When MgCd4Te5 (I-4m2) is calculated with WC, the volume is 34 Å³ per atom.